Yb2Pd3Ir [No. 166] by optB88-vdW (remark: doubtful: it includes the strain energy of another functional's geometry) => excess enthalpy over a mechanical mixture of Fd-3m YbIr2 and Fd-3m YbPd2 37.99 meV per atom
Yb2PdIr3 [R-3m] by HSE (remark: doubtful: it includes the strain energy of another functional's geometry) => excess enthalpy over a mechanical mixture of Fd-3m YbIr2 and Fd-3m YbPd2 20.34 meV per atom